Calculated properties

## CuPd2PtO6 (Cmmm)
r²SCAN+U results
ε2 at 3 eV excluding the intraband (Drude) term: 14
ε2 at 5 eV excluding the intraband (Drude) term: 4.2

## rhombohedral KZrTe2 (R3m, no. 160)
hybrid DFT (HSE06) results
calculated E_gap: 0.00 eV

## orthorhombic Rh5PdPt6 (Immm, no. 71)
DFT (r2SCAN) results
C11: 335 GPa
C12: 181 GPa
C13: 196 GPa
C22: 298 GPa
C23: 179 GPa
C33: 328 GPa

## trigonal Y3Ga5SiO14 (P3, no. 143)
DFT (r2SCAN) results
energy separation between the two highest valence bands: 0.00 eV

## monoclinic Ca2AsPO7 (Cm, no. 8)
DFT (r2SCAN) results
mean Bader charge on calcium atoms: 1.66 e
mean Bader charge on arsenic atoms: 2.90 e
mean Bader charge on phosphorus atoms: 3.88 e
mean Bader charge on oxygen atoms: -1.44 e

## orthorhombic Dy2Al3Ge4 (Cmce, no. 64)
DFT (r2SCAN) results
C44: 62.5 GPa
C55: 43.6 GPa
C66: 49.0 GPa

## monoclinic La4AlTe3 (P2/c, no. 13)
r²SCAN+rVV10 results
mean Bader charge on lanthanum atoms: 1.45 e
mean Bader charge on aluminum atoms: -1.65 e
mean Bader charge on tellurium atoms: -1.38 e

## C20H18F4N2NiO6 (P-1)
r²SCAN+rVV10 results
mean Bader charge on nitrogen atoms: -1.32 e
mean Bader charge on hydrogen atoms: 0.14 e
mean Bader charge on nickel atoms: 1.32 e
mean Bader charge on carbon atoms: 0.45 e
mean Bader charge on oxygen atoms: -1.22 e
mean Bader charge on fluorine atoms: -0.68 e

## PdTe (Imm2)
DFT (r2SCAN) results
orbital-resolved DOS at EF for Pd 4d (eV⁻¹ per Pd atom): 0.39
orbital-resolved DOS at EF for Te 5s (eV⁻¹ per Te atom): 0.032
orbital-resolved DOS at EF for Te 5p (eV⁻¹ per Te atom): 0.61

## triclinic Ag3Ga2Sn2 (P-1, no. 2)
DFT (r2SCAN) results
ε2 at 3 eV excluding the intraband (Drude) term: 11
ε2 at 5 eV excluding the intraband (Drude) term: 3.7

## hexagonal La3AgAl3Sn2 (P-62m, no. 189)
DFT (r2SCAN) results
D(EF): 0.44 per eV per atom

## orthorhombic SrPd4P2 (Cmmm, no. 65)
DFT (r2SCAN) results
D(EF): 0.44 per eV per atom